Relaxed structures from a DFT study of these cases:
- an O vacancy with added N near the interface of amorphous HfO2 on amorphous Al2O3
- an O vacancy near the interface of amorphous HfO2 on amorphous Al2O3

They can include metastable forms and reference structures, such as a clean host or a free molecule. Learned potentials proposed many of the starting structures, and made any amorphous part.

A periodic cell (Al52Hf40NO157, charge +3), relaxed in r2SCAN:
250
Lattice="11 0 0 0 11 0 0 0 23.3476" pbc="T T T"
O 0.752 4.537 0.157
Hf 0.033 6.56 0.286
Hf 1.188 9.533 0.311
Hf 4.695 2.279 0.449
O 2.439 0.175 0.516
O 3.862 5.438 0.527
O 9.656 3.108 0.55
O 6.929 7.217 0.621
Hf 8.151 1.853 0.772
Hf 7.948 8.91 1.037
O 9.796 8.059 1.139
Hf 4.451 10.022 1.054
O 4.317 7.814 1.446
O 8.499 10.949 1.376
O 1.373 7.732 1.483
O 0.968 1.928 1.635
O 7.506 4.99 1.566
Hf 5.453 5.788 1.833
O 6.231 9.779 1.865
O 4.394 1.074 2.019
O 5.097 3.711 1.965
O 10.243 5.598 2.046
Hf 0.074 3.722 2.132
O 0.678 10.074 2.245
O 7.07 1.752 2.578
Hf 2.289 0.716 2.712
O 3.298 9.869 2.768
O 1.723 4.344 2.976
Hf 10.738 8.36 2.955
O 8.47 9.068 3.114
Hf 8.53 5.277 3.303
Hf 2.951 7.918 3.259
Hf 7.392 10.874 3.316
O 4.023 6.226 3.427
O 9.568 3.461 3.517
O 6.669 6.5 3.453
Hf 5.329 2.534 3.639
O 1.193 7.228 3.944
O 3.465 1.8 4.106
O 9.534 7.019 4.086
O 7.096 3.937 4.264
O 9.003 0.516 4.381
O 1.256 0.882 4.402
Hf 2.687 4.94 4.531
O 4.564 4.12 4.58
Hf 7.637 7.961 4.697
O 6.414 9.706 4.703
O 10.816 9.141 4.872
Hf 8.428 2.451 4.976
O 6.508 1.488 5.11
Hf 5.888 5.541 5.321
O 3.362 8.215 5.251
Hf 10.769 0.067 5.377
O 7.977 5.946 5.465
O 1.894 3.506 5.675
Hf 10.869 7.192 5.848
O 5.961 7.51 5.886
Hf 2.645 1.577 6.003
O 1.603 6.007 6.046
O 4.205 0.151 6.135
O 10.297 1.974 6.054
O 10.38 5.095 6.071
Hf 4.871 9.256 6.068
O 8.658 8.54 6.281
O 4.088 5.593 6.527
O 4.345 2.617 6.742
O 1.49 0.024 6.763
O 8.319 3.215 6.82
Hf 5.722 1.156 7.23
O 6.492 4.94 7.187
Hf 8.638 5.162 7.196
O 1.142 8.25 7.208
Hf 0.941 4.328 7.294
Hf 2.839 7.043 7.307
O 10.032 10.615 7.354
O 7.842 0.833 7.453
Hf 8.103 9.843 7.599
O 6.084 10.044 7.633
O 9.984 6.875 7.783
Hf 9.575 1.81 7.945
O 1.675 2.493 7.886
Hf 4.824 4.146 7.935
O 3.895 8.643 7.956
Hf 0.801 9.968 8.278
O 10.184 3.925 8.449
O 2.221 5.524 8.566
O 6.112 2.629 8.718
O 4.284 0.767 8.865
O 8.179 5.833 9.161
O 0.036 0.866 9.318
O 3.753 3.223 9.443
O 8.684 9.309 9.42
O 4.824 5.691 9.456
Hf 4.364 9.789 9.635
Hf 2.181 1.709 9.699
Hf 9.71 7.379 9.688
O 2.172 10.517 9.654
O 8.832 2.136 9.829
O 0.387 8.501 9.896
O 6.006 8.407 10.017
Hf 6.524 6.469 10.231
Hf 9.159 4.072 10.312
Hf 5.29 1.978 10.493
O 1.655 3.732 10.609
Hf 3.287 4.871 10.613
O 5.871 10.921 10.654
O 10.31 5.833 10.869
O 7.377 4.33 11.09
O 3.406 8.908 11.141
Hf 7.405 9.67 11.054
Hf 10.148 1.035 11.198
O 3.542 1.366 11.241
O 8.222 7.567 11.207
Hf 1.474 9.153 11.521
O 1.129 1.509 11.62
O 4.719 3.827 11.58
O 8.256 0.405 11.748
O 10.165 3.104 11.758
O 10.821 10.229 12.04
Al 0.907 3.342 12.145
O 6.204 6.232 12.16
Al 6.183 4.293 12.39
O 3.331 6.011 12.435
Al 10.648 6.131 12.581
O 6.402 2.289 12.661
O 0.856 7.499 12.679
Al 2.634 1.287 12.758
O 7.276 9.01 12.938
Al 7.508 7.181 12.951
O 0.747 4.881 13.081
Al 8.073 1.455 13.248
O 1.993 10.567 13.237
O 2.079 2.871 13.43
O 8.982 6.037 13.363
O 9.903 1.039 13.516
O 4.132 0.737 13.65
Al 2.26 6.884 13.691
N 4.023 6.018 13.777
Al 0.22 10.81 13.869
Al 5.582 1.544 14.11
O 6.579 4.548 14.101
O 3.121 8.362 14.117
O 8.657 2.934 14.169
Al 8.333 4.62 14.321
Al 3.521 10.114 14.274
O 7.009 0.484 14.366
O 3.892 4.742 14.362
Al 6.882 9.703 14.514
Al 1.619 4.174 14.684
O 6.777 7.262 14.674
Al 4.756 7.628 14.732
O 5.18 9.416 14.761
Al 10.24 2.232 14.924
O 0.796 1.188 15.038
O 10.67 9.706 15.14
O 1.762 5.981 15.155
O 10.822 3.925 15.349
Al 5.325 4.33 15.311
O 5.272 2.556 15.57
O 8.103 9.238 15.697
O 8.41 5.257 15.943
Al 8.128 7.403 15.934
O 3.162 10.891 15.852
Al 2.161 1.393 16.102
O 2.352 3.225 16.055
O 9.922 7.159 16.138
O 9.493 1.295 16.231
O 4.324 7.142 16.38
Al 9.212 10.486 16.379
Al 10.243 5.265 16.507
Al 0.006 8.543 16.455
Al 2.204 6.329 16.853
O 5.779 4.844 16.954
O 1.584 8.019 17.163
Al 4.132 10.454 17.271
Al 5.516 2.336 17.372
O 7.227 2.906 17.518
Al 7.567 4.767 17.46
O 0.65 5.649 17.477
O 7.287 7.1 17.471
O 7.95 0.066 17.628
Al 8.52 1.725 17.608
Al 5.516 7.546 17.634
O 10.316 9.782 17.599
O 5.32 0.666 17.766
O 2.49 1.551 17.814
Al 2.496 3.411 17.836
O 5.382 9.278 17.763
O 3.115 5.217 17.923
O 9.54 4.445 18.009
O 2.787 10.12 18.346
O 4.326 3.177 18.471
Al 4.799 4.99 18.507
Al 6.637 10.373 18.571
Al 1.97 8.675 18.766
O 1.104 3.59 18.954
Al 0.096 5.092 19.107
O 5.234 6.629 19.101
O 9.194 2.051 19.172
O 7.561 5.193 19.19
Al 10.595 10.421 19.238
Al 7.911 7.071 19.278
Al 2.547 0.571 19.389
O 7.437 8.939 19.373
O 9.626 6.992 19.546
O 0.734 0.697 19.588
Al 8.766 3.853 19.623
O 0.551 9.03 19.726
O 2.945 7.952 20.013
O 6.642 0.422 20.136
O 0.99 6.282 20.142
Al 0.839 2.383 20.222
O 5.234 4.486 20.288
O 2.611 2.063 20.375
O 9.345 10.728 20.399
Al 8.218 1.258 20.512
Al 3.859 3.258 20.479
Al 10.882 7.62 20.541
O 10.222 4.208 20.585
O 3.679 10.703 20.62
O 7.714 3.003 20.773
Al 5.726 6.138 20.932
Al 2.598 6.362 20.881
O 7.2 7.115 20.99
Al 7.174 8.866 21.114
O 2.884 4.596 21.201
Al 3.913 8.937 21.167
Al 5.232 0.332 21.295
O 4.981 2.276 21.466
O 5.58 9.424 21.534
Al 6.329 3.508 21.624
O 4.33 6.997 21.697
O 0.427 2.446 21.956
O 0.07 8.153 22.247
Al 9.507 10.64 22.154
O 8.508 1.076 22.284
O 6.43 5.126 22.333
Al 10.359 3.896 22.393
O 8.306 9.339 22.413
O 1.992 6.457 22.618
O 9.433 5.57 22.733
O 0.088 10.97 22.835
O 3.125 8.942 22.863
Al 2.512 4.589 22.985
O 5.181 0.385 23.081
Al 1.346 1.563 23.248
O 2.826 2.822 23.275
O 6.607 2.754 23.276
Al 7.759 5.765 23.299
Al 3.512 7.145 23.332

A periodic cell (Al52Hf40NO157, charge +5), relaxed in r2SCAN:
250
Lattice="11 0 0 0 11 0 0 0 23.3476" pbc="T T T"
Al 3.508 7.14 0.001
O 0.77 4.527 0.16
Hf 0.057 6.55 0.288
Hf 1.204 9.522 0.309
O 2.454 0.163 0.535
Hf 4.692 2.247 0.455
O 9.675 3.101 0.549
O 3.859 5.43 0.541
O 6.967 7.214 0.617
Hf 8.165 1.856 0.793
Hf 7.981 8.899 1.037
O 9.841 8.067 1.134
Hf 4.466 10.005 1.073
O 8.515 10.949 1.39
O 1.419 7.721 1.486
O 4.333 7.793 1.458
O 0.98 1.916 1.642
O 7.527 4.972 1.557
Hf 5.478 5.763 1.804
O 6.257 9.758 1.856
O 4.419 1.046 2.037
O 5.099 3.691 1.967
O 10.258 5.593 2.043
Hf 0.091 3.711 2.129
O 0.699 10.066 2.251
O 7.102 1.749 2.619
Hf 2.278 0.68 2.716
O 3.319 9.837 2.801
O 1.744 4.348 2.957
Hf 10.759 8.36 2.959
O 8.499 9.059 3.113
Hf 2.969 7.883 3.247
Hf 8.549 5.269 3.292
Hf 7.409 10.853 3.296
O 6.693 6.505 3.42
O 9.582 3.451 3.516
O 4.077 6.204 3.464
Hf 5.317 2.499 3.625
O 1.202 7.226 3.946
O 3.441 1.775 4.098
O 9.551 7.014 4.085
O 7.102 3.939 4.247
O 8.987 0.505 4.409
O 1.236 0.844 4.412
Hf 2.702 4.9 4.525
O 4.567 4.066 4.588
Hf 7.647 7.958 4.688
O 6.409 9.7 4.684
O 10.818 9.128 4.888
Hf 8.424 2.451 4.962
O 6.489 1.502 5.151
Hf 5.879 5.544 5.232
O 3.349 8.154 5.288
Hf 10.743 0.05 5.388
O 7.974 5.951 5.441
O 1.881 3.471 5.664
Hf 10.859 7.163 5.824
O 5.961 7.497 5.867
Hf 2.62 1.539 5.985
O 1.578 5.968 6.026
Hf 4.875 9.235 6.038
O 4.188 0.121 6.109
O 10.29 1.964 6.074
O 10.347 5.069 6.057
O 8.641 8.556 6.28
O 4.072 5.569 6.467
O 4.309 2.571 6.716
O 8.31 3.199 6.822
O 1.487 10.986 6.786
O 6.486 4.913 7.106
Hf 5.716 1.129 7.159
Hf 0.896 4.29 7.244
Hf 8.604 5.157 7.177
Hf 2.85 7.043 7.225
O 1.127 8.21 7.208
O 10.021 10.6 7.391
O 7.83 0.82 7.474
Hf 8.076 9.835 7.611
O 6.057 10.031 7.622
Hf 4.841 4.128 7.824
O 9.949 6.867 7.775
O 1.573 2.443 7.879
O 3.869 8.633 7.942
Hf 9.553 1.819 7.953
Hf 0.767 9.91 8.249
O 10.15 3.934 8.454
O 2.211 5.482 8.528
O 6.067 2.595 8.675
O 4.197 0.717 8.879
O 8.117 5.843 9.145
O 3.642 3.179 9.282
O 4.802 5.7 9.34
O 0.014 0.865 9.381
O 8.62 9.289 9.447
Hf 4.328 9.716 9.625
Hf 2.085 1.654 9.678
Hf 9.626 7.376 9.663
O 2.106 10.458 9.718
O 8.804 2.153 9.859
O 0.315 8.482 9.887
O 5.966 8.379 10.015
Hf 6.463 6.43 10.245
Hf 9.155 4.087 10.314
Hf 3.203 4.772 10.328
Hf 5.205 1.908 10.394
O 1.56 3.695 10.569
O 5.797 10.883 10.672
O 10.276 5.866 10.873
O 3.366 8.753 11.109
Hf 7.339 9.647 11.075
Hf 10.096 1.046 11.232
O 3.455 1.426 11.246
O 7.415 4.462 11.151
O 8.125 7.548 11.247
O 4.775 3.837 11.305
Hf 1.453 9.199 11.422
O 1.066 1.528 11.75
O 8.195 0.398 11.759
O 10.129 3.126 11.796
Al 0.882 3.373 12.148
O 10.802 10.23 12.055
O 6.033 6.267 12.206
Al 6.146 4.215 12.339
Al 10.595 6.19 12.572
O 6.345 2.328 12.658
O 3.296 5.787 12.674
O 0.87 7.522 12.696
Al 2.598 1.33 12.793
Al 7.402 7.182 12.973
O 7.148 9.013 12.987
O 0.687 4.928 13.097
Al 8.03 1.47 13.244
O 2.022 10.485 13.229
N 4.207 5.194 13.316
O 2.177 3.036 13.399
O 8.953 6.114 13.396
O 9.827 0.988 13.548
O 4.094 0.777 13.686
Al 2.172 6.969 13.752
Al 0.21 10.792 13.837
O 6.651 4.564 14.032
Al 5.537 1.616 14.119
O 3.34 8.217 14.121
O 8.641 2.931 14.17
Al 8.4 4.633 14.301
Al 3.52 10.123 14.284
O 6.964 0.564 14.391
O 4.343 5.611 14.511
Al 6.879 9.805 14.547
Al 1.457 4.156 14.716
O 6.667 7.254 14.754
O 0.832 1.262 14.903
Al 10.192 2.208 14.904
Al 4.881 7.787 15.017
O 5.187 9.557 14.959
O 1.93 5.925 15.145
O 10.716 9.726 15.169
O 10.731 3.954 15.332
Al 5.577 4.46 15.383
O 5.236 2.724 15.522
O 8.117 9.247 15.665
O 3.083 10.858 15.849
O 8.373 5.298 15.936
O 2.316 3.26 16.03
Al 8.119 7.416 15.972
Al 2.141 1.401 16.083
O 9.924 7.173 16.15
O 9.549 1.296 16.263
Al 9.231 10.49 16.395
Al 10.207 5.302 16.531
Al 0.008 8.559 16.496
O 4.323 7.265 16.577
Al 2.229 6.335 16.903
O 5.844 4.946 17.021
O 1.592 8.019 17.164
Al 4.157 10.455 17.239
Al 5.51 2.368 17.337
O 7.23 2.925 17.444
O 0.662 5.639 17.436
Al 7.63 4.769 17.512
O 7.316 7.152 17.531
O 7.961 0.07 17.615
O 5.334 0.696 17.634
Al 8.516 1.735 17.606
O 10.308 9.778 17.624
O 2.5 1.572 17.781
Al 2.514 3.421 17.833
Al 5.56 7.605 17.81
O 3.147 5.222 17.933
O 5.404 9.326 17.885
O 9.524 4.462 17.997
O 2.81 10.137 18.329
O 4.356 3.197 18.448
Al 4.827 4.999 18.557
Al 6.689 10.382 18.615
Al 2.007 8.692 18.772
O 1.11 3.607 18.931
Al 0.121 5.12 19.112
O 9.162 2.084 19.171
O 7.593 5.195 19.233
O 5.258 6.62 19.199
Al 7.974 7.067 19.329
Al 10.617 10.436 19.256
Al 2.565 0.582 19.373
O 7.5 8.94 19.417
O 9.696 6.947 19.538
O 0.751 0.722 19.564
Al 8.793 3.865 19.671
O 0.58 9.042 19.724
O 2.988 7.965 20.012
O 6.646 0.465 20.117
O 1.056 6.302 20.104
Al 0.862 2.406 20.215
O 2.635 2.083 20.337
O 5.27 4.465 20.314
O 9.367 10.766 20.407
Al 8.23 1.279 20.538
Al 3.885 3.258 20.506
Al 10.936 7.621 20.542
O 10.273 4.216 20.581
O 3.686 10.715 20.621
O 7.767 3.03 20.846
Al 2.643 6.37 20.888
Al 5.751 6.129 20.985
O 7.245 7.098 21.029
O 2.91 4.598 21.203
Al 7.2 8.849 21.151
Al 3.931 8.952 21.178
Al 5.242 0.334 21.297
O 5 2.264 21.481
O 5.605 9.431 21.509
Al 6.346 3.499 21.664
O 4.346 6.996 21.724
O 0.445 2.44 21.948
O 0.102 8.148 22.244
Al 9.526 10.653 22.164
O 8.501 1.066 22.307
Al 10.383 3.889 22.398
O 6.428 5.118 22.38
O 8.343 9.338 22.421
O 2.001 6.449 22.611
O 9.461 5.564 22.724
O 0.11 10.973 22.841
O 3.144 8.94 22.873
Al 2.525 4.578 22.987
O 5.178 0.359 23.084
Al 1.351 1.55 23.252
O 6.605 2.733 23.306
O 2.834 2.807 23.264
Al 7.792 5.761 23.3

A periodic cell (Al52Hf40NO157, charge +5), relaxed in HSE06:
250
Lattice="11 0 0 0 11 0 0 0 23.3476" pbc="T T T"
O 0.759 4.532 0.161
Hf 0.037 6.551 0.288
Hf 1.187 9.525 0.306
Hf 4.685 2.257 0.445
O 2.435 0.166 0.524
O 9.667 3.092 0.548
O 3.867 5.43 0.521
O 6.95 7.2 0.613
Hf 8.152 1.849 0.774
Hf 7.956 8.892 1.013
O 9.815 8.064 1.125
Hf 4.451 10.013 1.06
O 8.496 10.943 1.373
O 1.38 7.73 1.487
O 4.311 7.795 1.452
O 0.977 1.923 1.64
O 7.5 4.971 1.556
Hf 5.457 5.765 1.818
O 6.243 9.76 1.839
O 4.397 1.05 2.021
O 5.087 3.689 1.966
O 10.237 5.586 2.034
Hf 0.079 3.714 2.127
O 0.683 10.073 2.242
O 7.084 1.738 2.6
Hf 2.28 0.689 2.708
O 3.301 9.841 2.778
O 1.72 4.344 2.978
Hf 10.73 8.38 2.95
O 8.482 9.052 3.094
Hf 2.949 7.892 3.243
Hf 8.533 5.268 3.284
Hf 7.411 10.847 3.28
O 4.032 6.202 3.441
O 6.676 6.49 3.434
O 9.572 3.459 3.514
Hf 5.328 2.506 3.626
O 1.18 7.265 3.951
O 3.455 1.783 4.1
O 9.54 7.014 4.079
O 7.105 3.934 4.247
O 8.986 0.513 4.389
O 1.254 0.849 4.409
Hf 2.715 4.883 4.524
O 4.585 4.08 4.588
Hf 7.643 7.955 4.683
O 6.409 9.701 4.672
O 10.789 9.138 4.88
Hf 8.423 2.45 4.964
O 6.493 1.516 5.157
Hf 5.896 5.536 5.27
O 3.367 8.171 5.275
Hf 10.75 0.062 5.371
O 7.979 5.946 5.444
O 1.893 3.477 5.685
Hf 10.885 7.17 5.804
O 5.966 7.501 5.866
Hf 2.639 1.55 5.984
O 1.61 5.975 6.014
Hf 4.888 9.245 6.038
O 4.202 0.134 6.134
O 10.288 1.957 6.06
O 10.381 5.093 6.08
O 8.618 8.564 6.273
O 4.1 5.572 6.492
O 1.483 0.013 6.775
O 4.319 2.586 6.753
O 8.336 3.211 6.819
O 6.497 4.911 7.14
Hf 5.722 1.142 7.186
Hf 8.632 5.168 7.175
Hf 2.863 7.049 7.225
O 1.143 8.219 7.195
Hf 0.938 4.312 7.27
O 10.025 10.603 7.373
O 7.837 0.83 7.477
Hf 8.086 9.845 7.601
O 6.069 10.041 7.622
O 9.951 6.892 7.763
Hf 9.564 1.822 7.94
O 1.626 2.474 7.904
Hf 4.846 4.138 7.872
O 3.888 8.63 7.948
Hf 0.777 9.928 8.234
O 10.174 3.937 8.453
O 2.264 5.491 8.535
O 6.074 2.596 8.717
O 4.227 0.73 8.91
O 8.15 5.842 9.146
O 0.028 0.862 9.354
O 3.71 3.2 9.388
O 4.839 5.661 9.421
O 8.626 9.277 9.434
Hf 9.653 7.382 9.649
Hf 4.347 9.724 9.634
Hf 2.114 1.667 9.691
O 2.118 10.47 9.699
O 8.838 2.154 9.847
O 0.331 8.504 9.872
O 5.975 8.375 10.045
Hf 9.172 4.088 10.294
Hf 6.509 6.425 10.265
Hf 5.229 1.905 10.443
Hf 3.253 4.78 10.441
O 1.59 3.728 10.585
O 5.824 10.887 10.675
O 10.291 5.858 10.851
O 7.387 4.412 11.078
O 3.375 8.806 11.127
Hf 7.365 9.639 11.066
Hf 10.118 1.052 11.214
O 8.159 7.53 11.232
O 3.475 1.42 11.259
Hf 1.456 9.236 11.406
O 4.703 3.883 11.552
O 8.227 0.392 11.746
O 1.085 1.537 11.683
O 10.133 3.134 11.787
Al 0.874 3.385 12.141
O 10.813 10.246 12.05
O 6.102 6.219 12.228
Al 6.225 4.199 12.358
Al 10.596 6.182 12.546
O 6.387 2.302 12.656
O 0.794 7.565 12.682
Al 2.59 1.337 12.786
O 3.332 6.046 12.764
Al 7.453 7.164 12.974
O 7.241 8.991 12.964
O 0.707 4.954 13.085
Al 8.064 1.442 13.243
O 2.011 10.54 13.23
O 2.083 2.983 13.417
O 8.975 6.079 13.383
O 9.864 0.998 13.536
O 4.092 0.797 13.679
N 4.176 5.947 13.704
Al 2.049 7.074 13.792
Al 0.216 10.793 13.851
Al 5.57 1.561 14.109
O 6.699 4.543 14.054
O 8.655 2.906 14.173
O 4.247 4.82 14.18
O 3.191 8.315 14.207
Al 8.455 4.609 14.321
Al 3.51 10.151 14.284
O 6.994 0.512 14.362
Al 6.903 9.75 14.517
Al 1.466 4.167 14.697
O 6.707 7.268 14.722
O 5.191 9.515 14.797
Al 10.208 2.197 14.915
Al 4.85 7.763 14.885
O 0.814 1.232 14.966
O 1.944 5.942 15.137
O 10.716 9.709 15.163
O 10.726 3.966 15.315
Al 5.608 4.332 15.377
O 5.305 2.609 15.557
O 8.12 9.238 15.677
O 8.391 5.285 15.943
O 3.138 10.897 15.857
O 2.315 3.267 16.029
Al 8.125 7.409 15.957
Al 2.152 1.413 16.086
O 9.927 7.17 16.146
O 9.525 1.29 16.259
O 4.367 7.158 16.44
Al 9.214 10.489 16.399
Al 10.203 5.299 16.538
Al 0 8.56 16.501
Al 2.215 6.321 16.894
O 5.837 4.901 16.992
O 1.587 8.008 17.169
Al 4.128 10.469 17.277
Al 5.526 2.334 17.382
O 0.656 5.631 17.437
O 7.234 2.921 17.483
Al 7.619 4.783 17.513
O 7.316 7.111 17.504
O 7.939 0.073 17.609
Al 8.515 1.728 17.612
O 10.306 9.789 17.619
O 5.325 0.671 17.739
Al 5.553 7.564 17.712
O 2.5 1.571 17.784
Al 2.509 3.42 17.833
O 5.383 9.292 17.777
O 3.135 5.22 17.927
O 9.523 4.465 18.008
O 2.776 10.134 18.336
O 4.348 3.193 18.435
Al 4.815 4.99 18.531
Al 6.645 10.378 18.582
Al 1.981 8.684 18.779
O 1.105 3.604 18.93
Al 0.111 5.107 19.113
O 5.247 6.621 19.136
O 9.174 2.068 19.171
O 7.58 5.192 19.234
Al 7.944 7.069 19.314
Al 10.608 10.439 19.254
Al 2.547 0.587 19.379
O 7.449 8.938 19.374
O 9.663 6.963 19.541
O 0.74 0.723 19.572
Al 8.781 3.853 19.66
O 0.555 9.037 19.722
O 2.962 7.965 20.015
O 6.641 0.434 20.126
O 1.029 6.301 20.107
Al 0.848 2.41 20.217
O 2.622 2.088 20.334
O 5.238 4.477 20.293
O 9.351 10.748 20.399
Al 8.218 1.262 20.522
Al 3.863 3.27 20.509
Al 10.908 7.619 20.541
O 10.26 4.198 20.58
O 3.674 10.714 20.609
O 7.735 3.006 20.804
Al 2.619 6.372 20.891
Al 5.739 6.133 20.951
O 7.211 7.122 21
Al 7.174 8.872 21.113
O 2.886 4.604 21.203
Al 3.913 8.951 21.173
Al 5.228 0.332 21.289
O 4.984 2.275 21.471
O 5.581 9.433 21.507
Al 6.337 3.498 21.641
O 4.332 6.994 21.7
O 0.441 2.441 21.952
O 0.085 8.138 22.241
Al 9.509 10.648 22.155
O 8.501 1.07 22.29
O 6.441 5.118 22.333
Al 10.374 3.885 22.402
O 8.312 9.342 22.4
O 1.994 6.453 22.619
O 9.445 5.552 22.726
O 0.09 10.962 22.833
O 3.134 8.94 22.867
Al 2.515 4.585 22.985
O 5.158 0.37 23.071
Al 1.344 1.559 23.254
O 6.597 2.737 23.287
O 2.826 2.816 23.261
Al 7.774 5.747 23.299
Al 3.512 7.138 23.332
